Sc$_3$Hf$_2$AlRh$_6$ (Immm, #71) / PBEsol / density of states within about 0.4 eV of the Fermi energy 0.585 states/eV per atom
ordered AgGaS$_{0.5}$Te$_{1.5}$ (C2, #5), at 4.5 GPa / HSE06 / calculated minimum direct band gap 1.701 eV
Sr$_4$Au (P2/m, #10) / r2SCAN / volume per atom 48.6 Å3/atom
Ta$_2$V$_2$CN$_3$ (Pm, #6) / r2SCAN / density of states within about 0.2 eV of the Fermi energy 0.511 states/eV per atom
SrIrPdGa$_2$ (I$\bar{4}$m2, #119) / PET-OMAD-S (machine-learned potential) / bulk modulus 85 GPa
TiSi2C3 (P3m1), at 15 GPa / r2SCAN / lattice constant a 3.084 angstrom / c lattice constant 15.34 angstrom / density ρ 3.682 g cm⁻³ / mean nearest-neighbour (NN) spacing 1.877 angstrom / distance from silicon to the closest atom in its first coordination shell 1.822 angstrom / longest Si bond length in the first coordination shell 1.878 angstrom
Tl$_4$InBr$_3$I$_2$ (C2/m, #12) / PBEsol / bulk modulus 17 GPa
Lu$_6$TeS$_{12}$ (R$\bar{3}$, #148) / r2SCAN / volume per atom 22.7 Å3/atom
ScAgIn$_2$ (Fm$\bar{3}$m, #225) / PBEsol (remark: without LO-TO splitting) / highest Γ-point phonon frequency 193 cm^-1
CaVB4 (P6/mmm) / PBEsol / bulk modulus 191 GPa
Fe$_2$NiPb (F$\bar{4}$3m, #216) / r²SCAN-L / density of states within about 0.2 eV of the Fermi energy 0.514 states/eV per atom / Fermi-surface average of v$_F$ 4.703 10⁵ m/s / spin polarisation of the electronic states near the Fermi level -19.72 % / maximum local spin moment 2.853 μ_B
VNi5 (C2/m), +0.5% uniaxial strain along [001] / MEAM (force field) / volume per atom 11.7 Å3/atom